First-principles data

formula, space group, functional, volume-specific absorption cross-section σ_abs/V of a small sphere in H₂O (400–700 nm) [μm²/μm³], volume-specific absorption cross-section σ_abs/V of a small sphere in H₂O (700–1350 nm) [μm²/μm³]
tetragonal RhYGe3, "I4mm, No. 107", r²SCAN, 11, 3.9
hexagonal InHf6Sb2, "P-62m, No. 189", r²SCAN, 16, 3.7
CaLaPt2In4, Amm2, r²SCAN, 16, 6.0
tetragonal Ga4ZnIr3Y2, "P-4m2, No. 115", r²SCAN, 20, 4.9
tetragonal RuCaAs2, "P4/nmm, No. 129", r²SCAN, 19, 4.9
monoclinic Al2Pt4La3, "C2/m, No. 12", r²SCAN, 19, 5.8
orthorhombic Ga2AuMg8, "Immm, No. 71", r²SCAN, 8.1, 3.3
monoclinic NbSb2 (niobium diantimonide), "C2/m, No. 12", r²SCAN, 7.3, 2.8
rhombohedral Zn3Y2Ca2, "R-3m, No. 166", r²SCAN, 24, 8.4
tetragonal Ga4AuPd3Ba2, "P-4m2, No. 115", r²SCAN, 31, 4.4
CaAg6Al6, Immm, r²SCAN, 13, 3.5
orthorhombic Ga2Pt2PdLa, "Cmmm, No. 65", r²SCAN, 23, 5.7
Mg2Cu4Zn3, C2/m, r²SCAN, 17, 2.6
Zr4PN2, Cmcm, r²SCAN, 17, 4.7
orthorhombic Cu2GeSeS2, "Imm2, No. 44", r²SCAN, 8.5, 3.3
orthorhombic Y3As2Se, "Immm, No. 71", r²SCAN, 8.3, 18
tetragonal Zn2PdTa, "P4/mmm, No. 123", r²SCAN, 19, 4.4
NbRh2Cu, P4/mmm, r²SCAN, 6.3, 2.0
tetragonal Zn6TaZr, "P4/mmm, No. 123", r²SCAN, 16, 7.1
orthorhombic ZnIrNiY2, "Imm2, No. 44", r²SCAN, 16, 5.8
Mn2Ge, I4/mmm, r²SCAN, 16, 4.8
orthorhombic In6Sr5Ba, "Cmmm, No. 65", r²SCAN, 28, 6.9
cubic AuLi2Sb, "F-43m, No. 216", r²SCAN, 11, 5.2
inverse Heusler Mn2NiGa, F-43m, r²SCAN, 12, 7.1
orthorhombic Y4BTe3, "Cmmm, No. 65", r2SCAN+rVV10, 13, 8.3
monoclinic GaCa2Ge3, "Cm, No. 8", r²SCAN, 12, 5.4
rhombohedral HfAuN, "R-3m, No. 166", r²SCAN, 14, 2.6
orthorhombic InZn2Mg3, "Cmmm, No. 65", r²SCAN, 8.1, 0.90
orthorhombic Ag4PtPd3, "Immm, No. 71", r²SCAN, 22, 4.8
orthorhombic Zn2Au, "Cmcm, No. 63", r²SCAN, 12, 2.8
trigonal Ga6RuY2, "P-3m1, No. 164", r²SCAN, 12, 4.7
orthorhombic AgRhCa3, "Fmmm, No. 69", r²SCAN, 33, 6.6